DFT results

According to HSE06, Sr2PoO4 (Pbam) has a calculated electronic band gap of 2.20 eV. At the r²SCAN level, Ag3PtF8 (C222) shows a DOS at E_F with SOC of 0.46 per eV per atom. At the r2SCAN+rVV10 shifted to the HSE06 gap level, Hg2SiTe4 (I-42m) shows a long-wavelength refractive index of 3.12, an optical permittivity ε_opt of 9.76, an optical constant n at 589 nm of 3.80, a zero-frequency electronic birefringence Δn(0) of 0.050, a birefringence at a wavelength of 589 nm of 0.080 and an energy at which direct absorption first reaches 1 per micrometre of 1.50 eV. At the r²SCAN level, NaLiTeF6 (P42nm) shows a m_e* in the ab plane of 3.8 m_0.